First-principles data

According to MS2, CsHg2 (Fd-3m, no. 227) (remark: doubtful) has a density of states within about 0.4 eV of the Fermi level of 0.723 states/eV per atom. At the r2SCAN+rVV10 level, the (001) surface of FeRu (Fd-3m) (7.3 Å film) (remark: not the ground state; doubtful) shows a work function of 4.72 eV. At the rev-vdW-DF2 level, a two-dimensional structure of romarchite (SnO) (layer count 2) shows a mean distance to the nearest neighbour of 2.244 Å, a height between the outermost atoms of 7.259 Å and a mean spacing of the layers of 4.907 Å. According to GGA-PBE, N substituting for O (next to 1 Ta) in Sr4AlTaO8 (C2/m) (6.25% N) has a net spin moment of the cell of 1 μB. At the GGA-PBE level, a two-dimensional structure of InGa2Al3Te6 (remark: doubtful) shows an ionization energy of 5.12 eV. At the r2SCAN meta-GGA level, neutral interstitial boron in hexagonal TaB2 (24-atom host supercell) shows a largest shift of a host atom of 0.717 Å. According to PBE+D3(BJ), a two-dimensional structure of ordered W0.5Mo0.5Se2 (Pmmn, no. 59) (layer count 1) has a cleavage energy of 0.56 J/m². At the rev-vdW-DF2 level, the TaNiSi2(100) surface (Pmn21, no. 31) (film thickness 6.1 Å) (remark: doubtful: it includes the strain energy of another functional's geometry) shows a surface energy of 1.46 J/m².